| Compound | Space group | Case | Theory | Remark | Result |
|---|---|---|---|---|---|
| Co | Fm-3m | freestanding NW (wire axis ∥ [100], D = 0.59 nm), periodic cell of 9 atoms, current parallel to the wire, at 300 K | DFT-PBEsol | not checked against measurements; a lower magnetic state may have been missed | ballistic conductance G_b 5.41 G₀; specific ballistic conductance G_b/A 1.55 ×10¹⁵ S/m²; ballistic G/A as a fraction of the bulk value 0.892; electrical conductivity normalized to the bulk value for the same constant relaxation time 0.961; percentage of ballistic conductance carried by majority-spin electrons 46 % |
| F on O's site in amorphous In-Ga-Zn oxide (In:Ga:Zn = 3:2:1) | - | at an O site originally bonded to Ga at 1.88 Å, Zn at 1.98 Å, In at 2.36 Å, In at 2.58 Å, Fermi level at the conduction band minimum, against ½F2 and ½O2 | HSE06 (relaxed in HSE06) | a learned potential made the glass; not checked against measurements; one site in one model; includes a lasting rearrangement of the glass | E^f (q = -1) 0.35 eV |
| otherwise bare Si(001)-(2×1) | - | reaction BH* → B* + H* (decomposition of an adsorbed fragment; the group's H moves to a surface Si atom that is two bonds from its site) bridging the two atoms of one dimer (Si and Si), A = 2.36 nm² per surface cell | r²SCAN+rVV10 | this method missed its lab check on barriers | activation energy barrier (E_a) 1.71 eV; barrier for the reverse reaction 1.04 eV |
| hydroxylated α-cristobalite SiO2(101) (single silanols, 4.9 OH/nm²) | - | band of the bend of OH bonded to Hf and Si (one mode per cell) at the reacting site before the step O-HfCl3* + NH3 → O-HfCl2(NH2)* + HCl (earlier: HfCl4 binds at O-H and loses Cl as HCl), in-plane cell area of 1.6 nm² | r²SCAN+rVV10 | such values missed their lab check in r2SCAN+rVV10 | harmonic frequency 1131 cm⁻¹; harmonic wavenumber with deuterium substituted for hydrogen 870 cm⁻¹ |
| the gas-phase dissociative electron attachment e⁻ + TiCl(OH)3 → Ti(OH)3⁻ + Cl | - | - | CCSD(T)//ωB97X-D3(BJ) | not checked against measurements; some of this molecule's thresholds have a large triples correction | reaction threshold energy from thermochemistry at 0 K 3.94 eV |
| bare MgO(100) | - | O atom (bonded to H and C) of intact adsorbed acetic acid, coverage 0.71 per nm² | PBEsol ΔSCF on r²SCAN+rVV10 geometries | at best metastable, as a reacted form is lower; less sure, as electrons probably drifted into a level that the hole pulls down | O 1s binding energy (referenced to the vacuum level of the adsorbate-free surface, calibrated to one measured line) 539.91 eV; E_B(O 1s) − E_B(substrate O 1s) 5.87 eV |
| InGaZnO4 in the amorphous phase | - | O atom (bonded to 1 In, 1 Ga and 1 Zn; 3.24 Å from the defect) at an O vacancy (charge +2; the missing O was bonded to 1 In and 2 Zn; nearest metals In at 2.2 Å, Zn at 2.4 Å, Zn at 2.5 Å, Ga at 2.7 Å and Ga at 2.8 Å) | HSE06 on r²SCAN geometries | such values missed their lab check; a learned potential made the glass | NQCC C_Q for ¹⁷O 5.11 MHz |
| adsorbed NH3 on 4H-SiC(0001):H with every surface Si site bearing one H | - | molecular adsorption, coverage 1.02 nm⁻² | RPA@PBEsol//r²SCAN+rVV10 | not checked against measurements | adsorbate binding energy E_b (more negative = stronger binding) -0.06 eV |
| unpassivated clean GaN(10-10) surface | - | reaction N2H4(g) → NH2* + NH2* (dissociative adsorption; NH2 goes to the Ga atom and NH2 to the N atom) at two top atoms that surface each other across a trough (bare Ga and bare N), A = 1.32 nm² per surface cell | ωB97M-V//r²SCAN+rVV10 | not checked against measurements | adsorption energy before reaction (negative if bound) -2.11 eV; reaction energy from separated reactants to product -1.65 eV |
| dissociative electron attachment to gas-phase MoCl5 yielding Cl⁻ and MoCl4 | - | - | B2GP-PLYP-D3(BJ)//ωB97X-D3(BJ) | not checked against measurements | reaction threshold energy from thermochemistry at 0 K -1.49 eV |
| polar o-phase (Pca21) Hf0.5Zr0.5O2 (100) film with 8 layers of metal ions and vacuum on both sides | - | polar axis along c, alternating Hf and Zr planes, clean surfaces | r²SCAN+rVV10 | not checked against measurements | mean metal–ligand bond distance ⟨d⟩ in metal layer 1 numbered from the positive polar face 2.053 Å; mean metal–ligand bond distance ⟨d⟩ in metal layer 2 numbered from the positive polar face 2.116 Å; mean metal–ligand bond distance ⟨d⟩ in metal layer 3 numbered from the positive polar face 2.131 Å; mean metal–ligand bond distance ⟨d⟩ in metal layer 4 numbered from the positive polar face 2.135 Å; mean metal–ligand bond distance ⟨d⟩ in metal layer 5 numbered from the positive polar face 2.135 Å; mean metal–ligand bond distance ⟨d⟩ in metal layer 6 numbered from the positive polar face 2.132 Å |
| atomic F adsorbed on Si-terminated tetragonal WSi2(112) | - | - | rev-vdW-DF2 | - | zero-point energy change on adsorption (ΔZPE) 0.05 eV; Bader net charge Q_ads -0.87 e; work-function difference between the surface with and without the adsorbate, one adsorbate per 1.24 nm² 0.21 eV; highest harmonic wavenumber of the adsorbate 613 cm⁻¹ |
| polar o-phase (Pca21) HfO2 (111) film with 5 layers of metal ions and vacuum on both sides | - | polarization axis c, +1.5% applied biaxial strain, adsorbate-free | one-shot HSE06 on r²SCAN+rVV10 orbitals and geometries | not checked against measurements; the k-mesh can miss a band edge | electron affinity from the bulk CBM at the positive polar surface 1.06 eV; E_vac − E_CBM(bulk) at the negative polar face 2.87 eV |
| the gas-phase ligand exchange WOCl4 + Al(CH3)3 → WO(CH3)Cl3 + Al(CH3)2Cl | - | - | transition-state theory with Eckart tunneling on PBE0-D3(BJ)//ωB97X-D3(BJ) | not checked against measurements; overstated, as the saddle lies below the reactants | log10(k_∞/cm³ molecule⁻¹ s⁻¹) at 100 °C -11.5; log10(k_∞/cm³ molecule⁻¹ s⁻¹) at 200 °C -12.2; log10(k_∞/cm³ molecule⁻¹ s⁻¹) at 300 °C -12.7; log10(k_∞/cm³ molecule⁻¹ s⁻¹) at 400 °C -13.0 |
| Mo(PF3)5 on N/Mo(110) at an N precoverage of 4.6 atoms/nm² | - | in-plane cell area 1.75 nm² | r²SCAN+rVV10//rev-vdW-DF2 | the same calculation in rev-vdW-DF2 missed its lab check on clean surfaces; the layer rearranges into a higher form than its reference, and a lower one may exist; an adsorbed state may be short-lived; the search may have missed a lower arrangement of the layer | formation energy ΔE_f with respect to solid molybdenum and gaseous HF, PH3 and H2 -12.90 eV |
| gas-phase dissociative electron attachment e⁻ + MgMeCl → MgMe⁻ + Cl | - | - | ωB97M-V//ωB97X-D3(BJ) | not checked against measurements | reaction threshold energy from thermochemistry at 0 K 4.10 eV |
| Al3Sc | Pm-3m | Sc_Al-V_Al pair | PBEsol + transition-state theory with r²SCAN vibrations | the same calculation in r2SCAN missed its lab check on diffusion in compounds | log10 of the defect diffusion coefficient in cm²/s at 300 °C -12.1 |
| H/Si(110) surface, H-covered everywhere but the reaction site | - | reaction SiH4(g) → SiH3* + H* (dissociative adsorption) at two bonded surface atoms (bare Ge and bare Ge), A = 1.25 nm² per surface cell | transition-state theory on r²SCAN+rVV10 | this method missed its lab check on barriers | base-10 logarithm of the rate constant (s⁻¹) at 800 °C, with the adsorbed state as the initial state 8.6 |
| S_Ni in NiAl(110) (Al/Ni-terminated, site depth 4.2 Å) | - | - | r²SCAN+rVV10 on rescaled rev-vdW-DF2 geometries | the same calculation in rev-vdW-DF2 missed its lab check on pure metals | E_sub (S vs. H2S(g) − H2(g), Ni vs. FM solid Ni) 2.81 eV |
| the gas-phase dissociative electron attachment e⁻ + W(PF3)3 → W(PF3)2 + PF3⁻ | - | - | B2GP-PLYP-D3(BJ)//ωB97X-D3(BJ) | not checked against measurements | reaction threshold energy from thermochemistry at 0 K 3.53 eV |
| NO adsorbate layer on the mixed Mo–Si termination of tetragonal MoSi2(110) | - | in-plane cell area 1.25 nm² | rev-vdW-DF2 | at best metastable in rev-vdW-DF2 | work function for an areal density of 0.8 adsorbates per nm² 4.69 eV; average Bader charge per adsorbate at a coverage of 0.8 nm⁻² -1.90 e; work function for an areal density of 6.4 adsorbates per nm² 5.38 eV; average Bader charge per adsorbate at a coverage of 6.4 nm⁻² -0.75 e |
| clean tungsten (110) surface | - | reaction [C4H4S]* + Mo(CO)6 → [C4H4S]Mo(CO)5* + CO at a full inhibitor layer of thiophene (bound by thiophene → C4H4S*; 2.7 per nm²), A = 1.48 nm², P = 10 Pa | transition-state theory on optB88-vdW//r²SCAN+rVV10 | not checked against measurements; from a constrained structure, not a true saddle; other bonds change too; the top may be a constrained point on the way into the layer; with estimated vibrations | log10 of the rate constant of the reverse reaction in s⁻¹ at 250 °C -9.1 |
| overlayer of CH3C on Si-terminated C49-TiSi2(021) (a < c < b setting) | - | in-plane cell area 1.36 nm² | rev-vdW-DF2 | - | work function for an areal density of 0.7 adsorbates per nm² 4.71 eV; average Bader charge per adsorbate at a coverage of 0.7 nm⁻² -1.73 e; work function for an areal density of 3.7 adsorbates per nm² 3.94 eV; average Bader charge per adsorbate at a coverage of 3.7 nm⁻² -1.73 e; work function for an areal density of 5.2 adsorbates per nm² 3.89 eV; average Bader charge per adsorbate at a coverage of 5.2 nm⁻² -1.65 e |
| surface-bound HF on aluminum-terminated θ-CuAl2(001) | - | - | RPBE//rev-vdW-DF2 | the same calculation in rev-vdW-DF2 missed its lab check; some starts fell apart, so it may be short-lived | adsorption energy ΔE_ads (exothermic negative) 0.00 eV |
| P21/c-phase Hf0.5Zr0.5O2 with 6.25% of cation sites La, 6.25% of cation sites Al and 3.12% of O sites vacant to compensate charge | - | fully relaxed, single Hf14Zr14La2Al2O62 SQS | r²SCAN+rVV10 | not checked against measurements; the polar phase is strongly distorted | energy referenced to the polar Pca21 structure -15.4 meV per formula unit |
| *SiF3 → *SiF2 + *F over Rh(111) | - | - | r²SCAN+rVV10//rev-vdW-DF2 | the same calculation in rev-vdW-DF2 missed its lab check; the slab's lower magnetic state isn't used | reaction barrier measured from the adsorbed reactant 1.32 eV |
| a-Al2O3 with a surface OH coverage of 7.2 per nm² | - | reaction [C5H7O2]* + MoCl5 → Cl* + [C5H7O2]MoCl4* at a full inhibitor layer of acetylacetone (enol) (bound by Hacac + OH* → C5H7O2* + H2O; 3.6 per nm²), less one molecule per cell,, A = 1.11 nm² per cell | rev-vdW-DF2//r²SCAN+rVV10 | not checked against measurements; an unconfirmed saddle; one patch of a glass that a learned potential made; the slab has a lower form | TS energy relative to separated reactants 0.98 eV; surface reaction barrier starting from the adsorbed state 1.60 eV |
| rutile GeO2 | - | zinc interstitial | hybrid DFT (HSE06) | a lower state may be missing; a further charge may be stable; this method missed its lab check | most positive thermodynamically stable charge state 2 e; lowest value of q among the stable charge states 0.00 e |
| amorphous InGaZnO_x (In/Ga/Zn molar ratio 2/2/1) | - | Ga atom (bonded to 4 O at 1.84 to 1.90 Å), pristine structure from quench run 8 | HSE06 on r²SCAN geometries | such values missed their lab check; a learned potential made the glass; the sign means little, as η is near 1 | gallium-71 quadrupolar coupling C_Q 10.5 MHz |
| bare Ru(0001) | - | C atom (in C5H5; bonded to H and 2 C, and to Ru of the surface; one of 4 alike) of the adsorbed product of the step RuCp2 → Ru(C5H5)* + C5H5*, coverage 0.99 per nm² | r²SCAN on r²SCAN+rVV10 geometries | the product may have lower forms | ground-state Bader charge of C -0.11 e; Bader atomic charge q(C) in the core-hole final state, hole charge counted -1.19 e; increase in the adsorbate's Bader electron population with the core hole (an overestimate of the charge transfer) 0.85; spread of the C 1s initial-state shifts across like atoms (highest minus lowest) 0.25 eV |
| amorphous InGaZnO_x (In/Ga/Zn molar ratio 4/2/3) | - | Zn atom (bonded to 4 O; to 5 O without the defect; 3.29 Å from the defect) at interstitial H (charge -1; as H on metal; nearest metals Zn at 1.7 Å, In at 2.0 Å, Zn at 2.4 Å, Ga at 3.2 Å and In at 3.2 Å) | DFT (r2SCAN) | not checked against measurements; a learned potential made the glass; usually not the lowest form at this charge; without the cell's charged background, about 0.2 eV higher per unit of positive charge; with the core hole its sign may differ | initial-state ΔBE(Zn 1s) vs. the Zn mean in the defect-free film -0.33 eV; initial-state Zn 1s core-level binding energy shift relative to the same atom in the defect-free structure -0.12 eV |
| wurtzite-type AlN with magnesium substituted on 12.5% and tin on 12.5% of the cation sites | - | fully relaxed, single Al36Mg6Sn6N48 SQS, single domain | hybrid DFT (HSE06) | not checked against measurements | elastic stiffness coefficient c11 (Voigt notation) 349 GPa; elastic stiffness coefficient c12 (Voigt notation) 130 GPa; elastic stiffness coefficient c13 (Voigt notation) 104 GPa; elastic stiffness coefficient c33 (Voigt notation) 317 GPa; elastic stiffness coefficient c44 (Voigt notation) 104 GPa |